First-principles data

non-crystalline InGaZnO4 formed by cooling at 3 kelvin per picosecond, O atom (bonded to 1 In and 2 Ga; 3.10 Å from the defect) at an O vacancy holding one H (charge +1; as H on metal; the missing O was bonded to 3 In and 1 Zn; nearest metals Zn at 2.0 Å, In at 2.0 Å, In at 2.7 Å, In at 3.1 Å and Ga at 3.3 Å) / r2SCAN meta-GGA (remark: not checked against measurements; a learned potential made the glass; without the cell's charged background, about 0.2 eV higher per unit of positive charge; with the core hole its sign may differ) / initial-state O 1s core-level shift (CLS) from the mean O binding energy in the defect-free film: 0.22 eV / initial-state contribution to the O 1s binding energy shift, referenced to the same atom with no defect present: 0.02 eV